Relaxed structures from a DFT study of S on Sb's site at the Al core of the 30° Shockley partial in AlSb (F-43m)

They can include metastable forms and reference structures, such as a clean host or a free molecule. Learned potentials proposed many of the starting structures, and made any amorphous part.

The defect in the perfect supercell (Al288SSb287, net moment 1 μB), relaxed in r2SCAN:
576
Lattice="22.7057 -21.4071 0 22.7057 21.4071 0 0 0 17.4789" pbc="T T T"
Sb 22.706 -18.733 0
Al 25.229 -17.839 0
Sb 17.661 -15.166 0
Sb 25.232 -15.162 0
Al 20.184 -14.272 0.001
Al 27.755 -14.269 0
Sb 12.615 -11.596 0.001
Sb 20.185 -11.596 0.001
Sb 27.756 -11.594 -0.001
Al 15.138 -10.703 0.001
Al 22.708 -10.704 0.001
Al 30.277 -10.701 -0.001
Sb 15.139 -8.027 0.001
Sb 22.712 -8.028 0.001
Al 10.091 -7.135 0.001
Al 17.663 -7.135 0.001
Al 25.236 -7.137 0.002
Sb 10.091 -4.459 0.001
Sb 17.661 -4.458 0.001
Sb 25.232 -4.462 0
Sb 40.354 -4.466 -0.001
Al 5.044 -3.567 0
Al 12.614 -3.566 0.001
Al 20.185 -3.568 0.001
Al 27.755 -3.571 -0.001
Al 35.318 -3.573 -0.001
Sb 5.046 -0.89 0
Sb 12.614 -0.889 0.001
Sb 20.184 -0.892 0.001
Sb 27.754 -0.895 0
Sb 35.319 -0.899 -0.001
Sb 42.884 -0.896 -0.001
Al 7.568 0.004 0
Al 15.136 0.006 0.001
Al 22.707 -0.001 0.001
Al 30.278 -0.007 0.001
Al 37.842 -0.006 -0.001
Sb 7.57 2.682 0
Sb 15.135 2.683 0
Sb 22.707 2.675 0.001
Sb 30.277 2.669 0.001
Sb 37.843 2.67 0
Al 10.092 3.577 -0.001
Al 17.66 3.57 0.001
Al 25.23 3.566 0.001
Al 32.798 3.565 0.001
Al 40.365 3.565 0
Sb 17.66 6.246 0.001
Sb 25.23 6.242 0.001
Sb 32.798 6.241 0.001
Sb 10.092 6.256 -0.001
Al 20.183 7.135 0.001
Al 27.753 7.132 0.001
Al 35.321 7.134 0.001
Sb 20.181 9.811 0.001
Sb 27.752 9.809 0.001
Al 15.134 10.705 0.001
Al 22.704 10.702 0
Al 30.274 10.702 0.001
Sb 22.699 13.378 0
Sb 30.273 13.379 0.001
Al 25.223 14.27 0
Sb 25.226 16.947 0
Al 20.175 17.835 -0.001
Al 22.703 21.405 -0.001
Sb 34.058 -8.028 2.138
Al 21.445 -17.84 2.185
Sb 21.446 -15.163 2.185
Sb 29.013 -15.162 2.186
Al 16.4 -14.272 2.185
Al 23.97 -14.271 2.185
Sb 16.401 -11.596 2.186
Sb 23.973 -11.595 2.185
Sb 31.538 -11.594 2.184
Al 11.353 -10.704 2.186
Al 18.924 -10.703 2.186
Al 26.495 -10.702 2.185
Sb 11.353 -8.027 2.186
Sb 18.926 -8.027 2.186
Sb 26.516 -8.028 2.176
Al 13.876 -7.135 2.186
Al 21.45 -7.136 2.186
Al 29.051 -7.138 2.168
Al 36.578 -7.139 2.186
Sb 6.306 -4.46 2.185
Sb 13.876 -4.458 2.186
Sb 21.448 -4.46 2.186
Sb 29.023 -4.467 2.179
Sb 36.58 -4.463 2.184
Al 8.829 -3.566 2.185
Al 16.399 -3.565 2.186
Al 23.971 -3.57 2.186
Al 31.551 -3.605 2.167
Al 39.102 -3.569 2.186
Sb 1.259 -0.894 2.184
Sb 8.83 -0.889 2.185
Sb 16.398 -0.888 2.186
Sb 23.969 -0.894 2.186
Sb 31.545 -0.918 2.175
Sb 39.103 -0.894 2.185
Al 3.782 -0.001 2.185
Al 11.352 0.005 2.185
Al 18.922 0.001 2.186
Al 26.493 -0.004 2.186
Al 34.059 -0.006 2.184
Al 41.626 -0.002 2.185
Sb 3.784 2.675 2.185
Sb 11.352 2.682 2.184
Sb 18.921 2.677 2.186
Sb 26.492 2.673 2.186
Sb 34.06 2.67 2.184
Sb 41.628 2.675 2.185
Al 6.307 3.569 2.186
Al 13.872 3.585 2.181
Al 21.445 3.567 2.187
Al 29.016 3.562 2.186
Al 36.582 3.565 2.184
Sb 21.444 6.243 2.186
Sb 29.015 6.239 2.186
Sb 36.583 6.241 2.185
Sb 13.867 6.266 2.172
Al 8.829 7.138 2.187
Al 16.395 7.138 2.184
Al 23.968 7.134 2.186
Al 31.537 7.133 2.186
Sb 16.395 9.814 2.184
Sb 23.966 9.81 2.186
Sb 31.536 9.81 2.186
Al 11.354 10.707 2.187
Al 18.918 10.705 2.184
Al 26.489 10.702 2.186
Sb 18.897 13.379 2.172
Sb 26.486 13.378 2.185
Al 21.427 14.268 2.18
Al 29.01 14.271 2.186
Sb 21.438 16.944 2.183
Al 23.962 17.837 2.184
Al 32.803 -7.14 4.348
Sb 22.706 -18.732 4.37
Al 25.229 -17.84 4.37
Sb 17.662 -15.163 4.37
Sb 25.229 -15.164 4.37
Al 20.185 -14.271 4.37
Al 27.752 -14.272 4.371
Sb 12.616 -11.596 4.37
Sb 20.187 -11.594 4.37
Sb 27.754 -11.597 4.37
Al 15.139 -10.703 4.37
Al 22.711 -10.703 4.37
Al 30.276 -10.705 4.371
Sb 15.14 -8.027 4.371
Sb 22.719 -8.027 4.369
Sb 30.284 -8.031 4.366
Al 10.09 -7.135 4.37
Al 17.664 -7.134 4.372
Al 25.246 -7.139 4.364
Sb 10.091 -4.459 4.37
Sb 17.662 -4.457 4.371
Sb 25.236 -4.464 4.369
Sb 32.803 -4.468 4.366
Sb 40.364 -4.461 4.37
Al 5.043 -3.569 4.37
Al 12.614 -3.565 4.37
Al 20.186 -3.568 4.372
Al 27.76 -3.574 4.367
Al 35.322 -3.569 4.37
Sb 5.044 -0.893 4.37
Sb 12.613 -0.888 4.37
Sb 20.184 -0.892 4.371
Sb 27.758 -0.898 4.368
Sb 35.322 -0.894 4.37
Sb 42.888 -0.893 4.37
Al -0.001 -0.001 4.37
Al 7.567 0 4.37
Al 15.135 0.007 4.369
Al 22.708 -0.002 4.372
Al 30.284 -0.016 4.363
Al 37.844 0 4.37
Sb 7.568 2.676 4.37
Sb 15.133 2.685 4.366
Sb 22.707 2.674 4.372
Sb 30.279 2.662 4.368
Sb 37.844 2.675 4.37
Al 10.09 3.569 4.37
Al 17.658 3.57 4.37
Al 25.231 3.565 4.372
Al 32.799 3.563 4.37
Al 40.367 3.568 4.37
Sb 10.091 6.245 4.371
Sb 17.657 6.246 4.369
Sb 25.229 6.241 4.371
Sb 32.798 6.24 4.37
Al 12.613 7.14 4.369
Al 20.181 7.136 4.37
Al 27.753 7.132 4.371
Al 35.321 7.134 4.37
Sb 12.613 9.815 4.371
Sb 20.179 9.813 4.369
Sb 27.751 9.809 4.371
Al 15.136 10.704 4.37
Al 22.703 10.703 4.37
Al 30.274 10.702 4.371
Sb 15.133 13.379 4.37
Sb 22.695 13.379 4.366
Sb 30.272 13.379 4.371
Al 17.656 14.27 4.369
Al 25.221 14.269 4.369
Sb 25.225 16.946 4.369
Al 20.181 17.838 4.37
Al 21.445 -17.839 6.555
Sb 21.445 -15.163 6.555
Sb 29.013 -15.164 6.556
Al 16.4 -14.271 6.555
Al 23.968 -14.271 6.556
Sb 16.401 -11.595 6.555
Sb 23.971 -11.595 6.555
Sb 31.538 -11.597 6.555
Al 11.353 -10.704 6.555
Al 18.925 -10.702 6.555
Al 26.494 -10.704 6.556
Sb 11.353 -8.027 6.555
Sb 18.929 -8.026 6.556
Sb 26.5 -8.029 6.556
Sb 34.057 -8.027 6.556
Al 13.877 -7.134 6.555
Al 21.455 -7.137 6.556
Al 29.023 -7.138 6.556
Al 36.578 -7.137 6.555
Sb 6.304 -4.461 6.555
Sb 13.876 -4.457 6.555
Sb 21.451 -4.461 6.556
Sb 29.019 -4.464 6.555
Sb 36.583 -4.462 6.555
Al 8.828 -3.568 6.555
Al 16.399 -3.563 6.555
Al 23.975 -3.572 6.556
Al 31.542 -3.577 6.556
Al 39.105 -3.569 6.555
Sb 1.26 -0.893 6.555
Sb 8.829 -0.892 6.555
Sb 16.396 -0.886 6.556
Sb 23.972 -0.896 6.555
Sb 31.541 -0.901 6.556
Sb 39.105 -0.893 6.555
Al 3.783 -0.001 6.556
Al 11.351 0.002 6.556
Al 18.921 0.002 6.556
Al 26.497 -0.006 6.555
Al 34.061 -0.004 6.555
Al 41.627 0 6.555
Sb 3.784 2.675 6.555
Sb 11.352 2.678 6.556
Sb 18.919 2.678 6.556
Sb 26.494 2.67 6.555
Sb 34.061 2.673 6.555
Sb 41.628 2.676 6.555
Al 6.307 3.568 6.555
Al 13.874 3.572 6.556
Al 21.444 3.568 6.556
Al 29.019 3.557 6.555
Al 36.583 3.567 6.555
Sb 13.873 6.249 6.556
Sb 21.443 6.244 6.555
Sb 29.015 6.236 6.555
Sb 36.583 6.243 6.555
Al 8.83 7.136 6.556
Al 16.397 7.136 6.556
Al 23.966 7.135 6.555
Al 31.537 7.132 6.555
Sb 16.397 9.812 6.555
Sb 23.964 9.811 6.555
Sb 31.536 9.809 6.555
Al 11.352 10.707 6.556
Al 18.92 10.704 6.555
Al 26.488 10.702 6.555
Sb 18.916 13.379 6.555
Sb 26.484 13.378 6.555
Al 21.439 14.27 6.555
Al 29.008 14.27 6.555
Sb 21.442 16.946 6.555
Al 23.965 17.838 6.555
Sb 22.706 -18.732 8.74
Al 25.229 -17.84 8.741
Sb 17.662 -15.163 8.74
Sb 25.229 -15.164 8.741
Al 20.185 -14.271 8.741
Al 27.752 -14.272 8.741
Sb 12.615 -11.596 8.74
Sb 20.187 -11.594 8.741
Sb 27.754 -11.597 8.741
Al 15.139 -10.703 8.74
Al 22.711 -10.703 8.741
Al 30.276 -10.705 8.74
Sb 15.14 -8.027 8.74
Sb 22.719 -8.027 8.742
Sb 30.284 -8.031 8.745
Al 10.09 -7.136 8.74
Al 17.663 -7.134 8.74
Al 25.246 -7.139 8.748
Sb 10.091 -4.459 8.74
Sb 17.662 -4.458 8.74
Sb 25.237 -4.463 8.743
Sb 32.803 -4.468 8.745
Sb 40.364 -4.461 8.74
Al 5.043 -3.569 8.741
Al 12.614 -3.565 8.741
Al 20.186 -3.568 8.739
Al 27.76 -3.574 8.744
Al 35.322 -3.57 8.74
Sb 5.044 -0.893 8.741
Sb 12.613 -0.888 8.741
Sb 20.184 -0.892 8.74
Sb 27.758 -0.898 8.742
Sb 35.322 -0.894 8.741
Sb 42.888 -0.893 8.74
Al -0.001 -0.001 8.74
Al 7.567 0 8.741
Al 15.135 0.007 8.742
Al 22.708 -0.002 8.739
Al 30.283 -0.015 8.748
Al 37.844 0 8.74
Sb 7.568 2.676 8.741
Sb 15.133 2.685 8.745
Sb 22.707 2.674 8.74
Sb 30.279 2.663 8.742
Sb 37.844 2.675 8.74
Al 10.09 3.57 8.741
Al 17.658 3.57 8.741
Al 25.231 3.565 8.739
Al 32.799 3.563 8.741
Al 40.367 3.568 8.74
Sb 10.091 6.245 8.741
Sb 17.657 6.246 8.742
Sb 25.229 6.241 8.739
Sb 32.798 6.24 8.74
Al 12.613 7.139 8.743
Al 20.181 7.136 8.741
Al 27.753 7.131 8.739
Al 35.321 7.134 8.74
Sb 12.613 9.815 8.741
Sb 20.179 9.813 8.742
Sb 27.751 9.808 8.739
Al 15.136 10.704 8.74
Al 22.703 10.703 8.741
Al 30.274 10.702 8.74
Sb 15.133 13.379 8.741
Sb 22.695 13.379 8.745
Sb 30.272 13.379 8.74
Al 17.656 14.271 8.742
Al 25.221 14.269 8.742
Sb 25.225 16.945 8.741
Al 20.181 17.838 8.741
Al 32.802 -7.14 8.764
Al 21.445 -17.84 10.926
Sb 21.446 -15.163 10.926
Sb 29.013 -15.162 10.925
Al 16.4 -14.272 10.926
Al 23.97 -14.271 10.926
Sb 16.401 -11.596 10.925
Sb 23.973 -11.595 10.926
Sb 31.538 -11.594 10.926
Al 11.353 -10.704 10.925
Al 18.924 -10.703 10.925
Al 26.496 -10.702 10.927
Sb 11.353 -8.027 10.925
Sb 18.926 -8.027 10.925
Sb 26.517 -8.028 10.936
Al 13.876 -7.135 10.925
Al 21.451 -7.136 10.925
Al 29.052 -7.138 10.944
Al 36.578 -7.139 10.925
Sb 6.306 -4.46 10.925
Sb 13.876 -4.458 10.925
Sb 21.448 -4.46 10.925
Sb 29.023 -4.467 10.932
Sb 36.58 -4.463 10.926
Al 8.829 -3.566 10.925
Al 16.399 -3.565 10.925
Al 23.971 -3.57 10.925
Al 31.551 -3.604 10.943
Al 39.102 -3.569 10.924
Sb 1.259 -0.894 10.926
Sb 8.83 -0.889 10.926
Sb 16.398 -0.888 10.925
Sb 23.97 -0.894 10.925
Sb 31.545 -0.918 10.935
Sb 39.103 -0.894 10.925
Al 3.782 -0.001 10.926
Al 11.352 0.005 10.926
Al 18.922 0.001 10.925
Al 26.493 -0.003 10.925
Al 34.059 -0.006 10.926
Al 41.626 -0.002 10.925
Sb 3.784 2.676 10.926
Sb 11.352 2.683 10.927
Sb 18.921 2.677 10.925
Sb 26.492 2.673 10.925
Sb 34.06 2.67 10.926
Sb 41.628 2.675 10.925
Al 6.307 3.569 10.925
Al 13.872 3.585 10.931
Al 21.445 3.567 10.925
Al 29.016 3.562 10.924
Al 36.582 3.565 10.926
Sb 21.444 6.243 10.924
Sb 29.015 6.239 10.925
Sb 36.583 6.242 10.925
Sb 13.867 6.266 10.939
Al 8.829 7.138 10.924
Al 16.395 7.138 10.927
Al 23.968 7.134 10.924
Al 31.537 7.133 10.925
Sb 16.395 9.814 10.926
Sb 23.966 9.81 10.925
Sb 31.536 9.81 10.925
Al 11.354 10.707 10.925
Al 18.918 10.705 10.927
Al 26.489 10.701 10.925
Sb 18.898 13.38 10.939
Sb 26.486 13.378 10.925
Al 21.427 14.268 10.93
Al 29.01 14.271 10.925
Sb 21.438 16.944 10.927
Al 23.962 17.837 10.926
Sb 34.058 -8.028 10.973
Sb 22.706 -18.733 13.11
Al 25.229 -17.839 13.111
Sb 17.661 -15.166 13.11
Sb 25.232 -15.162 13.111
Al 20.184 -14.272 13.11
Al 27.755 -14.269 13.111
Sb 12.615 -11.596 13.11
Sb 20.185 -11.596 13.11
Sb 27.757 -11.594 13.112
Al 15.139 -10.703 13.11
Al 22.708 -10.704 13.11
Al 30.278 -10.701 13.112
Sb 15.139 -8.027 13.11
Sb 22.712 -8.028 13.11
Sb 30.329 -8.029 13.139
Al 10.091 -7.136 13.11
Al 17.663 -7.135 13.11
Al 25.236 -7.137 13.11
Sb 10.091 -4.459 13.11
Sb 17.661 -4.458 13.11
Sb 25.232 -4.462 13.111
Sb 32.816 -4.511 13.138
Sb 40.355 -4.466 13.111
Al 5.044 -3.567 13.11
Al 12.614 -3.566 13.11
Al 20.185 -3.568 13.11
Al 27.755 -3.57 13.111
Al 35.319 -3.572 13.111
Sb 5.046 -0.89 13.111
Sb 12.614 -0.889 13.11
Sb 20.184 -0.892 13.11
Sb 27.754 -0.895 13.111
Sb 35.32 -0.898 13.111
Sb 42.884 -0.896 13.111
Al 7.569 0.004 13.111
Al 15.136 0.005 13.11
Al 22.707 -0.001 13.11
Al 30.278 -0.008 13.109
Al 37.842 -0.005 13.111
Sb 7.57 2.682 13.111
Sb 15.135 2.683 13.111
Sb 22.707 2.675 13.11
Sb 30.277 2.669 13.11
Sb 37.843 2.671 13.11
Al 10.092 3.577 13.112
Al 17.66 3.57 13.11
Al 25.23 3.566 13.109
Al 32.798 3.565 13.11
Al 40.365 3.565 13.111
Sb 17.66 6.246 13.11
Sb 25.229 6.242 13.11
Sb 32.798 6.241 13.11
Sb 10.093 6.257 13.112
Al 20.183 7.135 13.11
Al 27.753 7.133 13.109
Al 35.321 7.134 13.11
Al 12.602 7.173 13.13
Sb 20.181 9.811 13.11
Sb 27.752 9.809 13.109
Sb 12.597 9.864 13.138
Al 15.134 10.705 13.109
Al 22.704 10.702 13.11
Al 30.274 10.702 13.11
Sb 15.083 13.378 13.137
Sb 22.699 13.378 13.111
Sb 30.273 13.379 13.11
Al 17.622 14.27 13.129
Al 25.224 14.27 13.11
Sb 25.227 16.946 13.11
Al 20.175 17.835 13.112
Al 22.702 21.405 13.111
Al 32.872 -7.188 13.223
Al 21.441 -17.844 15.294
Sb 21.444 -15.167 15.295
Sb 29.031 -15.141 15.295
Al 16.399 -14.272 15.295
Al 23.968 -14.273 15.295
Sb 16.4 -11.596 15.295
Sb 23.969 -11.597 15.295
Sb 31.572 -11.542 15.295
Al 11.354 -10.704 15.295
Al 18.923 -10.703 15.295
Al 26.492 -10.704 15.295
Al 34.062 -10.552 15.296
Sb 11.354 -8.027 15.295
Sb 18.924 -8.027 15.295
Sb 26.498 -8.029 15.295
S 34.066 -8.033 15.296
Al 36.44 -7.191 15.294
Al 13.877 -7.135 15.295
Al 21.449 -7.136 15.295
Al 29.02 -7.14 15.295
Sb 6.306 -4.46 15.295
Sb 13.876 -4.458 15.295
Sb 21.446 -4.46 15.295
Sb 29.018 -4.464 15.295
Sb 36.543 -4.513 15.295
Al 8.829 -3.567 15.295
Al 16.399 -3.565 15.295
Al 23.969 -3.569 15.295
Al 31.541 -3.574 15.295
Al 39.077 -3.604 15.295
Sb 1.262 -0.891 15.294
Sb 8.83 -0.89 15.295
Sb 16.398 -0.888 15.295
Sb 23.969 -0.893 15.295
Sb 31.54 -0.9 15.295
Sb 39.089 -0.918 15.294
Al 3.785 0.005 15.295
Al 11.352 0.004 15.295
Al 18.922 0.001 15.295
Al 26.492 -0.002 15.295
Al 34.06 -0.003 15.295
Al 41.614 -0.013 15.295
Sb 3.791 2.683 15.295
Sb 11.353 2.681 15.295
Sb 18.922 2.677 15.295
Sb 26.491 2.674 15.295
Sb 34.06 2.673 15.295
Sb 41.623 2.665 15.295
Al 6.314 3.585 15.295
Al 13.873 3.578 15.295
Al 21.445 3.567 15.295
Al 29.016 3.563 15.295
Al 36.582 3.565 15.295
Sb 21.445 6.243 15.295
Sb 29.014 6.24 15.295
Sb 36.582 6.242 15.295
Sb 13.873 6.257 15.295
Al 16.399 7.138 15.295
Al 23.968 7.134 15.295
Al 31.537 7.134 15.295
Al 8.854 7.173 15.295
Sb 16.396 9.814 15.295
Sb 23.967 9.81 15.295
Sb 31.536 9.81 15.295
Al 18.919 10.702 15.295
Al 26.49 10.701 15.295
Sb 18.908 13.377 15.295
Sb 26.487 13.378 15.295
Al 21.435 14.27 15.295
Al 29.011 14.271 15.295
Sb 21.441 16.946 15.295
Al 23.965 17.839 15.294
Al 32.871 -7.19 17.367
Sb 30.328 -8.029 17.452
Sb 32.816 -4.513 17.451
Al 12.602 7.172 17.461
Sb 12.597 9.863 17.453
Sb 15.082 13.378 17.452
Al 17.622 14.27 17.461
